Relaxed structures from a DFT study of W substituting for Co at the Σ5 (310)[001] symmetric tilt grain boundary in fluorite CoSi2

They can include metastable forms and reference structures, such as a clean host or a free molecule. Learned potentials proposed many of the starting structures, and made any amorphous part.

A periodic cell (Co57Si116W), relaxed in r2SCAN with the first 30 atoms held:
174
Lattice="10.6311 0 0 0 8.4046 0 0 0 24.8159" pbc="T T T"
Co 2.725 0.786 0.029
Si 3.656 7.072 0.006
Co 8.019 0.847 0.064
Si 0.061 6.964 0.959
Si 1.296 2.67 1.147
Si 9.299 2.707 1.142
Si 6.72 2.503 1.173
Si 3.938 2.69 1.153
Co 5.468 6.508 1.215
Co 7.831 4.404 1.833
Si 4.041 0.046 1.969
Si 6.635 0.032 1.978
Si 9.235 0.237 1.963
Si 1.421 0.259 1.953
Co 2.629 4.325 1.968
Co 8.079 4.057 22.852
Si 1.355 8.123 22.975
Si 9.35 8.109 22.986
Si 1.401 2.174 23.518
Si 9.254 2.189 23.509
Co 5.449 6.568 23.541
Si 6.733 2.352 23.583
Si 3.936 2.537 23.591
Co 0.077 6.292 23.7
Co 10.608 3.738 24.37
Si 6.377 4.64 24.621
Co 4.04 4.792 24.641
Si 8.87 5.306 24.746
Si 1.798 5.151 24.792
Si 7.248 7.15 24.793
Co 5.315 1.776 2.715
Co 10.608 1.853 2.8
Si 1.358 5.994 2.809
Si 9.26 5.998 2.772
Si 3.976 5.968 2.869
Si 6.678 6.005 2.999
Si 6.614 3.482 3.646
Si 9.239 3.533 3.607
Co 2.656 7.711 3.63
Si 1.336 3.511 3.652
Si 3.988 3.472 3.658
Co 8.001 7.722 3.666
Co 10.603 5.193 4.433
Si 1.32 0.985 4.481
Si 3.993 0.982 4.481
Si 6.624 0.975 4.491
Si 9.309 1 4.494
Co 5.302 5.145 4.551
Co 2.662 2.651 5.324
Co 7.952 2.666 5.307
Si 1.331 6.854 5.324
Si 3.971 6.853 5.339
Si 9.307 6.868 5.336
Si 6.636 6.867 5.36
Si 9.3 4.345 6.143
Si 1.328 4.359 6.124
Co 0.003 0.137 6.152
Co 5.297 0.141 6.171
Si 3.97 4.317 6.2
Si 6.644 4.33 6.208
Si 1.328 1.813 6.987
Si 3.973 1.817 7.035
Si 6.627 1.822 7.021
Si 9.294 1.82 6.987
Co 2.653 6.009 7.045
Co 7.98 6.024 7.012
Co 0.032 3.528 7.813
Si 1.332 7.715 7.822
Si 9.294 7.719 7.825
Co 5.307 3.512 7.904
Si 3.987 7.7 7.858
Si 6.608 7.673 7.854
Si 9.355 5.231 8.65
Co 7.943 0.931 8.693
Co 2.616 0.967 8.722
Si 1.321 5.207 8.712
Si 3.944 5.154 8.723
Si 6.704 5.154 8.687
Si 9.271 2.631 9.366
Si 1.294 2.683 9.494
Si 3.929 2.692 9.512
Co 0.011 6.997 9.536
Si 6.676 2.701 9.574
Co 5.328 6.79 9.591
Si 3.973 0.122 10.321
Co 8.158 4.331 10.333
Si 6.636 0.066 10.355
Si 9.229 0.171 10.477
Si 1.272 0.281 10.5
Co 2.61 4.359 10.58
Co 5.251 1.802 11.108
Si 9.29 6.126 11.13
Si 1.362 6.228 11.117
Co 10.384 2.003 11.221
Si 6.698 5.845 11.172
Si 3.916 6.164 11.166
Si 1.544 2.834 11.971
Si 4.472 3.779 12.001
Co 6.665 3.619 12.245
Co 0.164 4.667 12.179
Si 3.458 1.338 12.421
Si 6.989 1.313 12.406
Si 8.869 3.284 12.392
Co 7.91 7.566 12.442
Co 2.586 7.688 12.437
Si 10.447 1.372 13.336
Si 3.958 6.009 13.514
Co 5.191 1.927 13.63
Si 6.701 5.723 13.563
Si 9.328 5.781 13.603
Si 1.343 5.931 13.597
W 2.728 3.829 13.788
Co 8.02 4.099 14.388
Si 9.151 8.148 14.402
Si 1.387 8.263 14.392
Si 3.993 8.394 14.409
Si 6.585 8.379 14.384
Co 5.31 6.639 15.13
Si 1.291 2.341 15.237
Si 9.261 2.41 15.236
Si 6.655 2.468 15.301
Co 0.011 6.634 15.263
Si 3.961 2.395 15.427
Si 1.359 4.887 15.998
Si 3.989 4.911 16.01
Co 2.638 0.68 16.11
Co 7.946 0.707 16.066
Si 6.64 4.946 16.08
Si 9.298 4.924 16.086
Co 0.014 3.218 16.866
Si 4.01 7.426 16.924
Si 6.616 7.433 16.915
Si 9.288 7.443 16.944
Co 5.307 3.283 16.978
Si 1.326 7.415 16.952
Co 2.679 5.726 17.701
Si 1.326 1.54 17.777
Si 3.991 1.543 17.797
Si 9.293 1.547 17.751
Si 6.631 1.562 17.767
Co 7.955 5.767 17.76
Si 9.289 4.055 18.55
Si 1.34 4.052 18.558
Si 3.979 4.08 18.646
Si 6.645 4.096 18.631
Co 0.002 8.272 18.603
Co 5.316 8.266 18.618
Co 2.657 2.376 19.447
Co 7.966 2.392 19.442
Si 1.348 6.572 19.423
Si 9.302 6.588 19.435
Si 3.981 6.582 19.458
Si 6.654 6.598 19.478
Si 9.293 0.709 20.24
Co 10.618 4.875 20.218
Si 1.359 0.673 20.264
Si 4.004 0.716 20.312
Si 6.636 0.722 20.293
Co 5.307 4.905 20.345
Si 1.274 3.163 21.075
Si 3.925 3.25 21.121
Si 9.329 3.179 21.091
Si 6.686 3.25 21.125
Co 2.67 7.435 21.173
Co 8.025 7.47 21.166
Si 1.317 5.745 21.852
Si 6.735 5.712 21.906
Si 9.332 5.728 21.916
Co 10.63 1.368 21.965
Co 5.313 1.628 22.041
Si 3.952 5.662 22.068
Co 2.452 4.042 22.784
Si 4.027 8.315 22.784
Si 6.656 8.322 22.758

A periodic cell (Co57Si116W), relaxed in r2SCAN with the first 30 atoms held:
174
Lattice="10.6311 0 0 0 8.4046 0 0 0 24.8159" pbc="T T T"
Co 2.725 0.786 0.029
Si 3.656 7.072 0.006
Co 8.019 0.847 0.064
Si 0.061 6.964 0.959
Si 1.296 2.67 1.147
Si 9.299 2.707 1.142
Si 6.72 2.503 1.173
Si 3.938 2.69 1.153
Co 5.468 6.508 1.215
Co 7.831 4.404 1.833
Si 4.041 0.046 1.969
Si 6.635 0.032 1.978
Si 9.235 0.237 1.963
Si 1.421 0.259 1.953
Co 2.629 4.325 1.968
Co 8.079 4.057 22.852
Si 1.355 8.123 22.975
Si 9.35 8.109 22.986
Si 1.401 2.174 23.518
Si 9.254 2.189 23.509
Co 5.449 6.568 23.541
Si 6.733 2.352 23.583
Si 3.936 2.537 23.591
Co 0.077 6.292 23.7
Co 10.608 3.738 24.37
Si 6.377 4.64 24.621
Co 4.04 4.792 24.641
Si 8.87 5.306 24.746
Si 1.798 5.151 24.792
Si 7.248 7.15 24.793
Co 5.316 1.772 2.72
Co 10.608 1.847 2.802
Si 1.353 5.987 2.817
Si 9.264 5.991 2.777
Si 3.977 5.963 2.869
Si 6.68 6.003 3
Si 9.241 3.523 3.609
Co 2.653 7.706 3.631
Si 1.339 3.501 3.656
Si 3.981 3.461 3.664
Si 6.623 3.471 3.651
Co 8.01 7.715 3.668
Co 10.6 5.177 4.444
Si 1.307 0.965 4.495
Si 3.999 0.965 4.484
Si 6.629 0.961 4.496
Si 9.325 0.981 4.512
Co 5.307 5.137 4.549
Co 2.648 2.626 5.331
Co 7.973 2.644 5.31
Si 1.32 6.844 5.322
Si 3.97 6.839 5.336
Si 9.308 6.852 5.349
Si 6.656 6.849 5.366
Si 1.314 4.331 6.141
Co 5.312 0.112 6.181
Co 10.629 0.112 6.19
Si 3.959 4.306 6.183
Si 6.672 4.324 6.186
Si 9.311 4.321 6.163
Si 1.324 1.795 7.025
Si 3.966 1.773 7.013
Si 6.664 1.782 7.02
Si 9.298 1.807 7.031
Co 2.631 6.001 7.027
Co 7.998 6.011 7.034
Co 5.334 3.467 7.825
Co 0.025 3.504 7.857
Si 1.289 7.656 7.875
Si 3.994 7.659 7.854
Si 6.63 7.663 7.873
Si 9.321 7.684 7.891
Si 3.991 5.133 8.648
Co 2.616 0.899 8.725
Co 7.964 0.93 8.745
Si 6.669 5.13 8.665
Si 1.343 5.16 8.714
Si 9.332 5.176 8.69
Si 3.972 2.608 9.395
Si 9.318 2.635 9.494
Si 1.322 2.646 9.553
Si 6.627 2.657 9.559
Co 5.312 6.779 9.592
Co 0.003 6.917 9.675
Co 8.035 4.289 10.346
Si 3.975 0.067 10.357
Si 6.583 0.084 10.365
Co 2.773 4.246 10.402
Si 1.365 0.215 10.486
Si 9.212 0.224 10.48
Co 5.171 1.864 11.139
Si 1.416 5.895 11.126
Si 9.113 6.055 11.1
Si 6.621 5.833 11.184
Si 3.936 6.026 11.16
Co 10.566 1.999 11.333
Si 1.748 3.185 12.223
Si 8.783 3.198 12.306
Co 6.559 3.627 12.346
Si 4.254 3.771 12.293
Si 3.377 1.269 12.393
Si 6.957 1.347 12.397
Co 10.5 4.767 12.407
Co 2.686 7.52 12.407
Co 7.767 7.615 12.376
W 10.59 7.694 12.418
Si 10.595 1.606 13.45
Co 5.167 1.847 13.633
Si 6.624 5.721 13.564
Si 3.925 5.903 13.583
Si 1.387 5.809 13.706
Si 9.147 5.986 13.706
Co 2.738 4.044 14.263
Si 1.522 8.195 14.339
Si 8.989 8.308 14.271
Co 8.09 4.173 14.378
Si 4.01 8.376 14.385
Si 6.507 8.387 14.381
Si 1.385 2.447 15.238
Si 6.654 2.513 15.23
Co 5.298 6.632 15.154
Si 9.238 2.459 15.275
Si 3.936 2.425 15.387
Co 7.98 0.708 16.024
Si 1.379 4.94 16.032
Co 2.587 0.67 16.053
Si 4.005 4.931 16.072
Si 6.64 4.948 16.086
Si 9.304 4.985 16.106
Co 0.018 3.308 16.84
Co 5.319 3.265 16.942
Si 1.312 7.419 16.912
Si 9.283 7.444 16.894
Si 4.007 7.454 16.928
Si 6.607 7.461 16.912
Si 1.312 1.586 17.742
Si 6.644 1.563 17.742
Si 9.304 1.597 17.726
Co 2.64 5.777 17.712
Co 7.969 5.798 17.744
Si 3.977 1.548 17.762
Co 10.623 8.28 18.524
Si 1.339 4.073 18.58
Si 3.976 4.101 18.611
Si 6.649 4.109 18.605
Si 9.285 4.071 18.564
Co 5.312 8.286 18.609
Co 2.65 2.385 19.419
Co 7.973 2.398 19.423
Si 1.341 6.605 19.443
Si 9.297 6.613 19.441
Si 3.974 6.599 19.453
Si 6.656 6.616 19.466
Si 1.343 0.679 20.227
Si 9.304 0.708 20.214
Co 10.613 4.894 20.225
Si 4.008 0.737 20.308
Si 6.63 0.737 20.286
Co 5.31 4.915 20.318
Si 1.276 3.167 21.067
Si 9.329 3.183 21.087
Si 3.925 3.255 21.103
Si 6.686 3.255 21.113
Co 2.667 7.456 21.172
Co 8.024 7.482 21.163
Si 6.734 5.719 21.896
Si 9.325 5.735 21.92
Si 1.324 5.754 21.853
Co 10.63 1.367 21.95
Co 5.313 1.638 22.041
Si 3.952 5.672 22.054
Co 2.457 4.043 22.774
Si 4.027 8.323 22.783
Si 6.653 8.326 22.756

A periodic cell (Co57Si116W), relaxed in r2SCAN with the first 30 atoms held:
174
Lattice="10.6311 0 0 0 8.4046 0 0 0 24.8159" pbc="T T T"
Co 2.725 0.786 0.029
Si 3.656 7.072 0.006
Co 8.019 0.847 0.064
Si 0.061 6.964 0.959
Si 1.296 2.67 1.147
Si 9.299 2.707 1.142
Si 6.72 2.503 1.173
Si 3.938 2.69 1.153
Co 5.468 6.508 1.215
Co 7.831 4.404 1.833
Si 4.041 0.046 1.969
Si 6.635 0.032 1.978
Si 9.235 0.237 1.963
Si 1.421 0.259 1.953
Co 2.629 4.325 1.968
Co 8.079 4.057 22.852
Si 1.355 8.123 22.975
Si 9.35 8.109 22.986
Si 1.401 2.174 23.518
Si 9.254 2.189 23.509
Co 5.449 6.568 23.541
Si 6.733 2.352 23.583
Si 3.936 2.537 23.591
Co 0.077 6.292 23.7
Co 10.608 3.738 24.37
Si 6.377 4.64 24.621
Co 4.04 4.792 24.641
Si 8.87 5.306 24.746
Si 1.798 5.151 24.792
Si 7.248 7.15 24.793
Co 5.315 1.777 2.72
Co 10.606 1.852 2.802
Si 1.357 5.995 2.816
Si 9.259 6.002 2.776
Si 3.972 5.973 2.87
Si 6.683 6.011 2.999
Si 9.242 3.535 3.609
Co 2.651 7.721 3.631
Si 1.332 3.515 3.655
Si 3.982 3.475 3.663
Si 6.618 3.485 3.652
Co 8.007 7.729 3.668
Co 10.598 5.195 4.441
Si 1.308 0.986 4.497
Si 3.989 0.99 4.487
Si 6.634 0.986 4.498
Si 9.317 1.003 4.515
Co 5.304 5.156 4.549
Co 2.644 2.654 5.331
Co 7.97 2.671 5.315
Si 1.311 6.872 5.323
Si 3.976 6.872 5.332
Si 9.315 6.883 5.345
Si 6.638 6.884 5.359
Si 1.313 4.364 6.147
Co 10.627 0.144 6.193
Co 5.308 0.158 6.178
Si 3.944 4.341 6.18
Si 6.672 4.356 6.186
Si 9.3 4.359 6.166
Si 1.312 1.835 7.022
Si 3.955 1.813 7.035
Si 6.663 1.823 7.044
Si 9.296 1.843 7.038
Co 2.632 6.048 7.014
Co 7.988 6.067 7.014
Co 5.316 3.516 7.823
Si 3.971 7.721 7.845
Co 0.013 3.537 7.858
Si 1.29 7.703 7.889
Si 6.638 7.729 7.87
Si 9.314 7.732 7.902
Si 3.981 5.189 8.648
Si 6.632 5.205 8.63
Co 2.586 0.966 8.739
Si 1.336 5.2 8.698
Si 9.319 5.221 8.671
Co 7.99 0.989 8.77
Si 3.963 2.679 9.428
Si 9.312 2.705 9.539
Si 1.308 2.704 9.567
Si 6.615 2.717 9.569
Co 5.302 6.862 9.577
Co 10.63 6.915 9.651
Si 3.947 0.122 10.327
Co 7.985 4.406 10.284
Si 6.618 0.123 10.361
Co 2.725 4.353 10.385
Si 1.29 0.233 10.541
Si 9.285 0.245 10.55
Co 5.19 1.828 11.129
Si 1.401 6.049 11.119
Si 3.944 6.088 11.142
Si 9.178 6.12 11.123
Si 6.625 5.938 11.163
Co 10.577 2.036 11.36
Si 1.819 3.175 12.124
Si 8.837 3.426 12.125
Co 6.573 3.622 12.239
Si 4.279 3.772 12.168
Si 3.362 1.275 12.384
Si 7.005 1.374 12.409
Co 2.631 7.541 12.431
Co 7.881 7.648 12.423
Si 10.601 1.235 13.366
Si 6.628 5.71 13.546
Si 1.476 5.808 13.512
Si 9.146 5.861 13.511
Co 5.171 1.849 13.606
Si 3.966 5.882 13.564
W 0.042 3.736 13.865
Co 2.808 4.006 14.238
Co 7.968 4.097 14.368
Si 1.448 8.136 14.41
Si 9.146 8.143 14.413
Si 4.004 8.358 14.376
Si 6.565 8.36 14.37
Co 0.012 6.424 15.129
Co 5.312 6.625 15.144
Si 1.525 2.335 15.271
Si 6.609 2.441 15.274
Si 9.108 2.369 15.286
Si 3.999 2.391 15.405
Co 2.659 0.632 16.098
Co 7.942 0.657 16.068
Si 1.449 4.879 16.052
Si 4.026 4.91 16.061
Si 6.626 4.924 16.08
Si 9.21 4.909 16.098
Co 0.02 3.225 16.73
Si 1.305 7.367 16.892
Si 4.025 7.403 16.94
Si 6.605 7.409 16.927
Si 9.315 7.387 16.889
Co 5.322 3.248 16.987
Si 1.319 1.529 17.743
Si 9.308 1.537 17.727
Co 2.679 5.73 17.735
Si 3.996 1.517 17.79
Si 6.638 1.53 17.767
Co 7.949 5.758 17.765
Si 1.319 4.031 18.532
Si 9.312 4.033 18.518
Co 0.003 8.25 18.545
Si 3.983 4.065 18.641
Si 6.651 4.08 18.634
Co 5.32 8.25 18.634
Co 2.633 2.364 19.422
Co 7.996 2.38 19.423
Si 1.345 6.572 19.425
Si 9.301 6.583 19.427
Si 3.983 6.57 19.479
Si 6.656 6.584 19.489
Si 1.341 0.653 20.244
Si 9.313 0.683 20.224
Co 10.614 4.862 20.196
Si 3.997 0.715 20.308
Si 6.647 0.719 20.289
Co 5.31 4.885 20.346
Si 1.274 3.156 21.07
Si 3.913 3.236 21.108
Si 6.7 3.237 21.116
Si 9.333 3.171 21.091
Co 2.664 7.435 21.176
Co 8.032 7.465 21.168
Si 1.309 5.735 21.844
Si 6.735 5.707 21.905
Si 9.339 5.719 21.91
Co 10.63 1.368 21.957
Co 5.315 1.626 22.036
Si 3.954 5.659 22.065
Co 2.453 4.039 22.778
Si 4.027 8.314 22.782
Si 6.657 8.32 22.756

A periodic cell (Co57Si116W), relaxed in r2SCAN with the first 30 atoms held:
174
Lattice="10.6311 0 0 0 8.4046 0 0 0 24.8159" pbc="T T T"
Co 2.725 0.786 0.029
Si 3.656 7.072 0.006
Co 8.019 0.847 0.064
Si 0.061 6.964 0.959
Si 1.296 2.67 1.147
Si 9.299 2.707 1.142
Si 6.72 2.503 1.173
Si 3.938 2.69 1.153
Co 5.468 6.508 1.215
Co 7.831 4.404 1.833
Si 4.041 0.046 1.969
Si 6.635 0.032 1.978
Si 9.235 0.237 1.963
Si 1.421 0.259 1.953
Co 2.629 4.325 1.968
Co 8.079 4.057 22.852
Si 1.355 8.123 22.975
Si 9.35 8.109 22.986
Si 1.401 2.174 23.518
Si 9.254 2.189 23.509
Co 5.449 6.568 23.541
Si 6.733 2.352 23.583
Si 3.936 2.537 23.591
Co 0.077 6.292 23.7
Co 10.608 3.738 24.37
Si 6.377 4.64 24.621
Co 4.04 4.792 24.641
Si 8.87 5.306 24.746
Si 1.798 5.151 24.792
Si 7.248 7.15 24.793
Co 5.314 1.778 2.722
Co 10.605 1.855 2.803
Si 1.359 5.998 2.818
Si 9.256 6.004 2.775
Si 3.974 5.974 2.874
Si 6.679 6.011 3.003
Si 9.239 3.539 3.611
Co 2.651 7.723 3.636
Si 1.333 3.518 3.657
Si 3.983 3.48 3.666
Si 6.612 3.49 3.652
Co 8.004 7.731 3.67
Co 10.596 5.205 4.444
Si 1.308 0.994 4.497
Si 3.99 0.993 4.494
Si 6.63 0.988 4.503
Si 9.309 1.011 4.513
Co 5.302 5.159 4.56
Co 2.65 2.665 5.341
Co 7.957 2.682 5.321
Si 1.308 6.883 5.33
Si 3.975 6.878 5.34
Si 6.634 6.891 5.363
Si 9.31 6.891 5.352
Si 1.318 4.376 6.138
Co 5.305 0.163 6.192
Co 10.619 0.16 6.196
Si 3.95 4.35 6.201
Si 6.661 4.362 6.21
Si 9.285 4.373 6.154
Si 1.317 1.838 7.02
Si 3.966 1.833 7.045
Si 9.28 1.846 7.034
Co 2.631 6.06 7.032
Co 7.979 6.078 7.026
Si 6.644 1.843 7.053
Co 0.006 3.541 7.828
Co 5.313 3.537 7.864
Si 1.283 7.727 7.888
Si 3.977 7.722 7.86
Si 6.628 7.728 7.887
Si 9.305 7.753 7.906
Co 2.604 0.975 8.747
Si 1.317 5.216 8.687
Si 3.963 5.194 8.685
Si 6.659 5.203 8.674
Si 9.312 5.23 8.659
Co 7.961 1.002 8.778
Si 1.317 2.713 9.528
Si 3.936 2.719 9.456
Si 9.293 2.706 9.498
Si 6.628 2.759 9.611
Co 5.301 6.851 9.597
Co 10.621 6.887 9.63
Si 3.981 0.146 10.336
Co 8.061 4.404 10.343
Si 6.58 0.152 10.376
Co 2.646 4.372 10.426
Si 1.269 0.275 10.485
Si 9.271 0.275 10.521
Co 5.173 1.888 11.144
Si 1.588 6.342 11.104
Si 9.004 6.35 11.115
Si 6.598 5.892 11.192
Si 3.985 6.073 11.19
Co 10.585 1.978 11.293
W 0.006 4.559 11.296
Co 6.55 3.652 12.245
Si 4.245 3.78 12.224
Si 3.394 1.264 12.399
Si 6.957 1.38 12.428
Si 1.771 3.095 12.355
Si 8.806 3.214 12.367
Co 7.777 7.661 12.464
Co 2.716 7.556 12.559
Si 10.563 1.351 13.373
Si 1.307 5.604 13.442
Si 9.375 5.626 13.445
Co 5.153 1.921 13.639
Si 6.682 5.718 13.574
Si 3.926 5.886 13.617
Co 2.805 3.977 14.239
Si 9.168 8.091 14.345
Co 7.988 4.061 14.361
Si 1.417 8.122 14.381
Si 4.01 8.369 14.413
Si 6.566 8.363 14.387
Co 0.017 6.476 15.119
Si 1.366 2.37 15.178
Si 9.265 2.385 15.207
Co 5.32 6.615 15.167
Si 6.654 2.418 15.296
Si 3.942 2.377 15.429
Co 7.97 0.666 16.043
Si 1.394 4.844 15.994
Si 9.283 4.865 16.047
Co 2.625 0.658 16.095
Si 4.012 4.907 16.068
Si 6.65 4.917 16.079
Co 0.026 3.188 16.835
Si 1.302 7.359 16.868
Si 4.002 7.41 16.928
Si 6.636 7.409 16.919
Si 9.326 7.381 16.853
Co 5.324 3.244 16.971
Si 9.306 1.522 17.722
Co 2.667 5.72 17.719
Co 7.979 5.74 17.744
Si 1.323 1.518 17.755
Si 3.992 1.518 17.786
Si 6.65 1.526 17.753
Si 1.335 4.032 18.547
Si 9.308 4.025 18.532
Co 0.004 8.232 18.547
Si 3.982 4.059 18.63
Si 6.658 4.075 18.619
Co 5.322 8.245 18.616
Co 2.652 2.356 19.435
Co 7.981 2.369 19.427
Si 1.346 6.563 19.419
Si 9.306 6.571 19.42
Si 3.98 6.566 19.46
Si 6.668 6.577 19.464
Si 1.343 0.65 20.238
Si 9.315 0.683 20.213
Co 10.618 4.861 20.214
Si 4.008 0.706 20.305
Si 6.641 0.708 20.284
Co 5.314 4.885 20.328
Si 1.278 3.15 21.068
Si 3.923 3.238 21.11
Si 6.698 3.237 21.114
Si 9.33 3.164 21.085
Co 2.669 7.432 21.171
Co 8.031 7.462 21.158
Si 1.316 5.739 21.847
Si 6.73 5.706 21.897
Si 9.334 5.721 21.912
Co 10.63 1.361 21.956
Co 5.316 1.623 22.036
Si 3.963 5.658 22.055
Co 2.457 4.039 22.776
Si 4.027 8.311 22.78
Si 6.66 8.316 22.751

A slab (Co57Si116W, net moment 0.1 μB), relaxed in r2SCAN with the first 30 atoms held:
174
Lattice="10.6311 0 0 0 8.4046 0 0 0 37.41" pbc="T T F"
Co 8.067 4.074 16.045
Si 1.344 8.139 16.164
Si 9.346 8.125 16.172
Si 1.404 2.187 16.713
Si 9.239 2.201 16.705
Co 5.44 6.574 16.734
Si 6.723 2.365 16.77
Si 3.931 2.54 16.78
Co 0.066 6.302 16.896
Co 10.599 3.744 17.556
Si 6.369 4.648 17.812
Co 4.032 4.795 17.834
Si 8.862 5.316 17.937
Co 2.718 0.79 18.036
Si 1.79 5.16 17.973
Si 3.649 7.077 18.015
Si 7.239 7.159 17.986
Co 8.003 0.861 18.071
Si 0.05 6.97 18.975
Si 9.291 2.719 19.149
Si 6.713 2.516 19.182
Si 1.285 2.681 19.154
Si 3.923 2.696 19.159
Co 5.461 6.512 19.225
Co 7.825 4.416 19.842
Si 6.624 0.042 19.986
Si 4.031 0.055 19.976
Si 9.226 0.244 19.969
Si 1.411 0.268 19.961
Co 2.617 4.339 19.97
Si 10.597 1.519 6.476
Si 1.508 5.828 6.725
Co 5.29 1.534 6.816
Si 9.026 5.85 6.811
Si 4.045 5.614 6.906
W 10.606 3.931 7.319
Si 1.407 8.206 7.492
Si 9.185 8.224 7.499
Co 2.665 4.066 7.612
Co 7.847 4.144 7.641
Si 4.028 8.266 7.581
Si 6.628 8.343 7.649
Co 5.375 6.583 8.333
Si 1.464 2.321 8.442
Si 4.011 2.417 8.446
Si 6.574 2.417 8.444
Si 9.067 2.408 8.445
Co 10.619 6.594 8.356
Co 2.662 0.645 9.225
Co 7.988 0.697 9.278
Si 4.01 4.888 9.289
Si 6.599 4.911 9.325
Si 1.391 4.989 9.288
Si 9.194 4.997 9.283
Co 10.618 3.29 9.959
Si 1.309 7.427 10.073
Si 4.044 7.412 10.073
Si 6.641 7.429 10.104
Si 9.317 7.441 10.098
Co 5.29 3.22 10.176
Si 3.97 1.517 10.933
Si 1.315 1.569 10.902
Si 9.328 1.577 10.931
Co 2.685 5.778 10.934
Si 6.642 1.545 10.957
Co 7.953 5.771 10.978
Si 1.319 4.068 11.73
Si 9.306 4.061 11.733
Si 3.971 4.081 11.824
Si 6.634 4.083 11.812
Co 0.019 8.288 11.752
Co 5.314 8.261 11.783
Co 2.632 2.376 12.591
Co 7.987 2.397 12.611
Si 1.346 6.599 12.628
Si 9.31 6.615 12.625
Si 3.981 6.595 12.673
Si 6.651 6.606 12.675
Si 1.348 0.678 13.446
Si 9.309 0.707 13.42
Co 10.617 4.889 13.403
Si 4 0.728 13.477
Si 6.631 0.731 13.468
Co 5.304 4.907 13.522
Si 1.272 3.171 14.251
Si 3.915 3.248 14.287
Si 9.327 3.194 14.283
Si 6.689 3.254 14.304
Co 2.667 7.456 14.373
Co 8.02 7.487 14.352
Si 1.317 5.755 15.049
Si 6.728 5.724 15.091
Si 9.326 5.741 15.102
Co 10.624 1.392 15.153
Co 5.309 1.636 15.219
Si 3.949 5.672 15.249
Si 6.648 8.33 15.946
Co 2.458 4.044 15.959
Si 4.022 8.331 15.979
Co 5.304 1.788 20.725
Co 10.595 1.865 20.806
Si 1.343 6.003 20.833
Si 9.252 6.009 20.798
Si 3.961 5.981 20.882
Si 6.67 6.016 21.014
Si 9.231 3.545 21.623
Co 2.644 7.726 21.644
Si 1.319 3.53 21.661
Si 3.977 3.488 21.666
Si 6.602 3.497 21.661
Co 7.992 7.736 21.68
Si 1.304 1 22.492
Si 3.98 1 22.501
Si 6.618 0.994 22.506
Si 9.296 1.021 22.508
Co 10.588 5.2 22.471
Co 5.289 5.163 22.57
Co 2.639 2.678 23.327
Co 7.946 2.688 23.321
Si 1.316 6.868 23.342
Si 3.954 6.87 23.356
Si 6.624 6.887 23.373
Si 9.287 6.879 23.365
Co 5.293 0.156 24.189
Co 10.615 0.158 24.168
Si 3.953 4.334 24.219
Si 6.63 4.341 24.228
Si 1.292 4.359 24.183
Si 9.287 4.355 24.191
Si 1.302 1.846 24.993
Si 6.623 1.847 25.03
Si 9.28 1.848 25.017
Si 3.977 1.851 25.018
Co 7.943 6.039 25.037
Co 2.635 6.019 25.062
Si 1.346 7.758 25.819
Si 9.25 7.752 25.837
Co 5.298 3.53 25.914
Co 10.619 3.508 25.91
Si 3.959 7.731 25.865
Si 6.601 7.713 25.891
Co 2.635 1.04 26.684
Co 7.941 1.014 26.711
Si 6.64 5.21 26.735
Si 9.28 5.203 26.698
Si 1.334 5.17 26.766
Si 3.917 5.169 26.757
Co 0.004 6.918 27.419
Si 1.278 2.664 27.585
Si 3.991 2.668 27.559
Si 6.655 2.726 27.6
Si 9.297 2.666 27.585
Co 5.224 6.858 27.604
Si 1.274 0.18 28.322
Si 6.641 0.091 28.36
Si 9.256 0.143 28.399
Si 3.933 0.201 28.373
Co 8.035 4.433 28.416
Co 2.62 4.315 28.582
Si 9.462 6.097 29.131
Si 6.469 5.931 29.226
Si 1.261 6.088 29.202
Si 3.822 6.163 29.23
Co 5.356 1.758 29.284
Co 10.588 1.821 29.351
Si 4.258 3.589 29.956
Co 7.933 7.563 30.021
Co 2.536 7.819 30.01
Si 1.795 2.809 30.072
Si 8.943 3.179 30.081
Co 6.632 3.548 30.222
Si 7.186 1.237 30.546
Si 3.695 1.178 30.689
Si 8.051 5.358 30.926
